{"compound": "Y5Ti3N8", "space_group": "R-3m, #166", "system": "C2/m order with 50% unlike pairs", "method": "TM", "remark": "doubtful: it includes the strain energy of another functional's geometry", "energy relative to the R-3m ordering [meV atom⁻¹]": 0.159}
{"compound": "Pb2SnCdTe4", "space_group": "R3m", "system": "R3m order with 10% unlike pairs", "method": "PBEsol", "energy relative to the R-3m ordering [meV atom⁻¹]": -0.162}
{"compound": "InGeTe2", "space_group": "P4/mmm", "method": "RPA@r2SCAN", "energy relative to the R-3m ordering [meV atom⁻¹]": 11.52}
{"compound": "ordered Zr0.25Ti0.75S2", "space_group": "P2/m, #10", "method": "PET-MAD-S 1.6+D3(BJ) (machine-learned potential)", "energy relative to the R-3m ordering [meV atom⁻¹]": 2.286}
{"compound": "LaTlS2", "space_group": "R-3m, #166", "system": "P2/m order with 50% unlike pairs", "method": "r2SCAN", "energy relative to the R-3m ordering [meV atom⁻¹]": 0.000}
{"compound": "IrCo2PdGa4", "space_group": "C2", "method": "SevenNet-0 (machine-learned potential)", "remark": "doubtful: the cells may differ in a second way, such as a distortion that only some of them made, so their differences needn't come from the stated change", "energy relative to the R-3m ordering [meV atom⁻¹]": -0.221}
{"compound": "ordered ScAs0.5Sb0.5", "space_group": "R-3m, #166", "system": "P2/m order with 50% unlike pairs", "method": "HSE06", "remark": "doubtful: it includes the strain energy of another functional's geometry", "energy relative to the R-3m ordering [meV atom⁻¹]": -0.030}
{"compound": "ordered NaBr0.5I0.5", "space_group": "R-3m, #166", "system": "P2/m order with 50% unlike pairs", "method": "r2SCAN", "energy relative to the R-3m ordering [meV atom⁻¹]": -0.001}
{"compound": "PbMgSSe", "space_group": "R3m, #160", "system": "R3m order with 50% unlike pairs", "method": "r2SCAN", "energy relative to the R-3m ordering [meV atom⁻¹]": -5.442}
{"compound": "CaGeTe2", "space_group": "Fd-3m, #227", "method": "WC", "remark": "doubtful: it includes the strain energy of another functional's geometry", "energy relative to the R-3m ordering [meV atom⁻¹]": 1.509}
{"compound": "HfTi2Cr2N5", "space_group": "R3m", "system": "R3m order with 10% unlike pairs", "method": "r2SCAN", "remark": "not the ground state; doubtful", "energy relative to the R-3m ordering [meV atom⁻¹]": 15.18}
{"compound": "ordered Sn0.5Ge0.5Se", "space_group": "Fd-3m, #227", "method": "TPSSh", "remark": "doubtful: it includes the strain energy of another functional's geometry", "energy relative to the R-3m ordering [meV atom⁻¹]": 0.139}